Compound, Symmetry, Theory, Result
TaW5Li4, Cmmm, DFT (r2SCAN), mean bond length at the W site for 8-fold coordination 2.740 Å
intermetallic Nb6Mo3W, Amm2, DFT (r2SCAN), mean bond length at the W site for 8-fold coordination 2.787 Å
intermetallic Nb8TaW3, C2/m, DFT (PBEsol), mean bond length at the W site for 8-fold coordination 2.782 Å; mean bond length at the Ta site for 8-fold coordination 2.801 Å